Computed values

formula & space group & system & theory & remark & result \\
\hline
D0c AlPt3 & - & - & WC+SOC & - & DOS within ~0.4 eV of EF 0.527 states/eV per atom \\
tetragonal ordered Ta2W2.5Mo0.5 & No. 123 & Hf substitutional on Ta (HfTa) (site 1 of 2), 1-in-16 replacement & rev-vdW-DF2 & doubtful: it includes the strain energy of another functional's geometry & substitution energy E_sub 0.63 eV \\